DFT results

compound; space group; system; method; remark; result; experiment
CuClI; P-1; -; GGA-PBEsol; -; cell volume per atom 25.6 Å^3/atom; -
Ta5Ti3C8; C222; substitutional niobium impurity at the titanium site (Nb_Ti) (site 2 of 2), 1 of 6 replaced; SCAN+rVV10; doubtful: it includes the strain energy of another functional's geometry; substitutional energy 1.06 eV; -
Mg2Zn3Ga4; Fmmm; (110) surface, 8.8 Å film; HSE; doubtful: it includes the strain energy of another functional's geometry; specific surface energy 0.64 J m⁻²; -
MgZr2; C2/m; (10-11) facet, t_film = 10.9 Å; MGGAC; -; electron work function 3.84 eV; -
Ca2Ta2NiPd11; I4/mmm; -; r²SCAN; -; heat of formation -0.48 eV per atom; -
In3AlP2As2; C2; neutral vacant aluminum site (Va_Al), 32-atom simulation cell, with respect to the elemental phases; HSE; doubtful: it includes the strain energy of another functional's geometry; E_f 5.35 eV; -
Ag2SeS3; Cc; -; GGA-PBEsol; -; reciprocal of the direction-averaged inverse hole effective mass 1.155 m_0; -
RbLiCl2; P4/nmm; substitutional bromine impurity at the chlorine site (Br_Cl) (4-fold site), 3.12% Br-doped; HSE; -; "calculated largest spacing between adjacent energy levels near the Fermi level 5.878 eV; calculated occupied-unoccupied gap 5.878 eV"; -
BaZnP; -; (010) film, thickness: approx. 12 Å, indexing: ordered cell, substitution: Cu for outermost Zn; HSE; -; E_vac − E_VBM 2.90 eV; -
GdNbO4; P2/c; (001) surface, 10.6 Å film; GGA-PBEsol; -; "mean nearest-neighbor separation 1.945 Å; slab thickness d between the centres of the outermost atoms 9.955 Å; minimum interatomic distance 1.824 Å"; -
Sc2InN; Cmcm; (001) surface, 6.7 Å film; GGA-PBEsol; -; electron work function 3.47 eV; -
Ba2SnTiO6; Fm-3m; neutral vacant oxygen site (Va_O), 40-atom simulation cell, with respect to the elemental phases; r²SCAN+rVV10; doubtful: it includes the strain energy of another functional's geometry; E_f 4.69 eV; -
Ru2AgCu3; Amm2; (0 1 0) facet, t_film = 5.0 Å; HISS; doubtful: it includes the strain energy of another functional's geometry; specific surface energy 1.41 J m⁻²; -
CsCuSe; Cmcm; (1 0 0) facet, t_film = 10.9 Å; r²SCAN+rVV10+SOC; -; E_vac − E_VBM 2.36 eV; -
YBiO4; I41/amd; -; GGA-PBEsol; -; cell volume per atom 15.4 Å^3/atom; -
HfTiN2; P63/mmc; (11-20) facet, t_film = 6.1 Å; optB88-vdW; -; DOS near E_F (about ±0.2 eV) 0.378 states/eV per atom; -
Sr3Au2Pb4; C2/m; -; SOGGA; -; DOS near E_F (about ±0.4 eV) 0.412 states/eV per atom; -
InGeTe; R-3m; Al substituting for In, 1 in 8; PBEsol+D3(BJ); -; calculated occupied-unoccupied gap 0.000 eV; -
Rb2ZrCl4Br2; C2/m; (0 1 0) facet, t_film = 14.5 Å; LDA; doubtful: it includes the strain energy of another functional's geometry; specific surface energy 0.11 J m⁻²; -
AsP; P21/m; sheet, 2 layers; r²SCAN+D4; -; CBM depth below vacuum 4.27 eV; -
lanthanum sulfide (La2S3); C2/m; -; HSE; -; "unit-cell parameter a 7.375 Å; lattice parameter b 12.71 Å; c 7.156 Å; theoretical density 3.930 g cm⁻³; mean nearest-neighbor separation 2.852 Å; angle between the a and c axes of the conventional cell 109.6 deg"; La2S3 (γ, I-43d): density 4.93 g/cm³
Fe2CoPdNi2; -; (100) film, thickness: approx. 11 Å, indexing: ordered cell, substitution: Ir for outermost Ni; HSE; -; calculated energy gap 0.00 eV; -
As2SSe2; C2/m; substitutional antimony impurity at the selenium site (Sb_Se) (3-fold site), 1 of 12 replaced; HSE06+D3(BJ); -; "calculated largest spacing between adjacent energy levels near the Fermi level 0.863 eV; calculated occupied-unoccupied gap 0.000 eV"; undoped As2SSe2 (amorphous): optical gap 1.62 eV (298 K, photon energy where absorption coefficient is about 8 cm-1, optical transmission)
In2Ga2As3Sb; Cm; -; SevenNet-l3i5 (machine-learned potential); -; lowest optical-branch frequency at the BZ center (negative for an imaginary mode) 38.02 1/cm; -